Simulation summary

We ran r2SCAN+rVV10 on a single Ni adatom on Nb(110) and found that its minimum adatom–Nb distance in the ground-state adsorption geometry is 2.43 Å, its perpendicular height over the clean surface's highest atom, in the most favorable site is 1.75 Å, its Bader charge at the preferred adsorption site is -0.64 e and its abs(ms) of the adatom from Hirshfeld partitioning, lowest-energy adsorption site is 0.00 Bohr magnetons.